Computed values

A (010) film of MgCdZn3Te5 (about 9 Å thick (on the ordered crystal's own axes), with S for the outermost Te) was studied in r2SCAN meta-GGA, where its conduction band minimum below the vacuum level equals 3.73 eV. Within HISS, the (001) facet of V2CaO6 (C2/c, #15) (8.3 Å thick film) is found to have a theoretical lowest direct bandgap of 5.013 eV. Cd substituting for Ag (site 1 of 2) in AgCrTiS4 (P2/m) (1 in 4) was studied in DFT (PBEsol), where its ΔE_sub equals -0.56 eV. Within PET-MAD-S 1.6 (machine-learned potential), a neutral Ag interstitial in Rb2PdAgF6 (I4/mmm) (30-atom cell, from the pure elements) is found to have a defect formation enthalpy ΔH_f of 2.22 eV. The Al_Fe⁰ defect (next to 6 Fe) in AlCoFe7Nb3 (P3m1, #156) (36-atom supercell) was studied in r²SCAN+rVV10 (remark: not the ground state), where its mean density of states in a window of roughly ±0.4 eV centred on E_F equals 0.759 states/eV per atom, its spin polarisation near the Fermi level equals 19.14 %, its total spin moment per cell equals 46 μB and its maximum spin magnetic moment on a single atom equals 2.544 μB. The Au_Pd⁰ defect in AuPdRhZr (Pmmm, #47) (32-atom supercell) was studied in r2SCAN meta-GGA (remark: doubtful: the average over energy may be far from the value at the Fermi level itself, and can even change the other way), where its mean density of states in a window of roughly ±0.4 eV centred on E_F equals 0.553 states/eV per atom. Ca2SrTe3 (Immm, #71) was studied in vdW-DF3-opt2 (remark: without LO-TO splitting), where its maximum zone-center phonon frequency (no LO-TO splitting) equals 182 cm⁻¹. Within DFT (PBEsol), Mn3V6Ti2Zr (Immm, #71) is found to have a formation enthalpy of -0.11 eV/atom. Within r2SCAN meta-GGA, the (10-10) facet of Zn2Cu3Mg (P63/mmc, #194) (10.8 Å thick film) is found to have a mean NN distance of 2.478 Å, a film thickness t from the outermost nuclear positions of 9.407 Å and a closest atom–atom distance of 2.396 Å. The (11-20) facet of SrSbAsO6 (P312, #149) (5.1 Å thick film) was studied in HSE06 hybrid DFT, where its surface energy per unit area equals 0.83 J m⁻². The V_Co⁰ defect in Al2CoTi (P4/mmm, #123) (32-atom supercell) was studied in DFT (PBEsol), where its mean density of states in a window of roughly ±0.4 eV centred on E_F equals 0.733 states/eV per atom. Within r2SCAN meta-GGA, the Cl_Li⁰ defect in OsLiCl6 (C2/m, #12) (32 atoms per supercell, pure elements as reference) (remark: doubtful: it includes the strain energy of another functional's geometry) is found to have a defect formation enthalpy ΔH_f of 4.98 eV. The V_Al⁰ defect (site 1 of 2) in Al4AgTi5 (P4/mmm, #123) (40-atom supercell) was studied in r2SCAN meta-GGA, where its mean density of states in a window of roughly ±0.4 eV centred on E_F equals 0.885 states/eV per atom. AlGa2Mn3 (Cmmm, #65) was studied in r2SCAN meta-GGA, where its lattice parameter a equals 3.798 Å, its b-axis lattice constant equals 11.41 Å, its unit-cell edge length c equals 3.729 Å, its theoretical density equals 6.809 g/cm³, its mean NN distance equals 2.656 Å and its closest atom–atom distance equals 2.652 Å. NbTi2C (C2/m, #12) was studied in rev-vdW-DF2, where its mean density of states in a window of roughly ±0.2 eV centred on E_F equals 0.884 states/eV per atom and its average electron speed at the Fermi level equals 2.973 10⁵ m/s. Within r2SCAN meta-GGA, the (110) surface of Zr2NbCN2 (I4/mmm) (9.0 Å film) is found to have an E_vac − E_F of 2.48 eV. The Ni_Fe defect in D019 Fe3Ge (P63/mmc, #194) (1 in every 18 substituted) was studied in MS0, where its mean density of states in a window of roughly ±0.4 eV centred on E_F equals 0.553 states/eV per atom, its spin polarisation near the Fermi level equals -13.35 %, its total spin moment per cell equals 38.01 μB and its maximum spin magnetic moment on a single atom equals 2.345 μB. Within DFT-LDA, Pt5Rh6Ta (Cmmm, #65) (remark: doubtful: it includes the strain energy of another functional's geometry) is found to have a formation enthalpy of -0.25 eV/atom. Within r²SCAN+rVV10, the (110) facet of Nb2Fe2O7 (C2/m, #12) (10.0 Å thick film) is found to have a net magnetization of 0.73 μB/atom. Within r2SCAN meta-GGA, the C_i⁰ defect in AuTi6As2 (P31m, #157) (27-atom supercell) is found to have a largest displacement magnitude among host-lattice atoms of 0.255 Å. Cd substituting for Hg (site 2 of 2) in Hg3Zn2Te5 (C2) (1 in 9) was studied in r2SCAN meta-GGA, where its lattice parameter a equals 14.21 Å, its b-axis lattice constant equals 6.390 Å, its unit-cell edge length c equals 10.05 Å, its ⟨d_NN⟩ (dopant site, 4-fold coordination) equals 2.833 Å and its atomic volume change ΔΩ/Ω_0 equals -0.005 %. Within PET-OMAD-S (machine-learned potential), Al5P3Sb2 (Imm2) is found to have a compression modulus of 68 GPa. Zn4Rh2Mg3 (C2/m, #12) was studied in PET-OMat-S (machine-learned potential), where its average volume per atom equals 15.4 Å3/atom. Within HSE06 hybrid DFT, the Ge_Ga defect (4-fold site) in Al4Ga3AgCa2 (C222, #21) (1 in every 9 substituted) is found to have a mean density of states in a window of roughly ±0.4 eV centred on E_F of 0.218 states/eV per atom. The Ag_Al defect in AlB2 (P6/mmm, #191) (1 in every 24 substituted) was studied in r2SCAN meta-GGA, where its mean density of states in a window of roughly ±0.4 eV centred on E_F equals 0.121 states/eV per atom. The (100) facet of RuSrGe3 (I4mm, #107) (11.1 Å thick film) was studied in HSE06 hybrid DFT, where its mean density of states in a window of roughly ±0.2 eV centred on E_F equals 0.408 states/eV per atom. In3Cd3Pd2 (Amm2, #38) was studied in PET-OMat-S (machine-learned potential), where its arithmetic mean of the Voigt and Reuss shear moduli equals 15.62 GPa, its polycrystalline Young's modulus (Hill) equals 43.19 GPa, its highest Γ-point phonon frequency of the simulation cell equals 154.4 cm⁻¹, its Poisson's ratio (Hill) equals 0.383, its polycrystalline P-wave velocity equals 3.080 km/s and its polycrystalline transverse sound velocity equals 1.343 km/s. Within DFT (PBEsol), Ru3TiSc2Si3 (Amm2, #38) is found to have an average volume per atom of 14.6 Å3/atom. Within HISS, ZnAu3Y4 (P4/mmm, #123) is found to have a mean density of states in a window of roughly ±0.4 eV centred on E_F of 0.460 states/eV per atom. The (001) facet of SnRu6Hf5 (Immm, #71) (13.6 Å thick film) was studied in HSE06 hybrid DFT, where its E_vac − E_F equals 4.42 eV. The (010) surface of V3Al (Cmmm) (8.5 Å film) was studied in PET-MAD-S 1.6 (machine-learned potential), where its surface energy per unit area equals 2.15 J m⁻². The (110) facet of Nb5Se4 (I4/m, #87) (7.0 Å thick film) was studied in BLYP (remark: doubtful: it includes the strain energy of another functional's geometry), where its surface energy per unit area equals 0.36 J m⁻².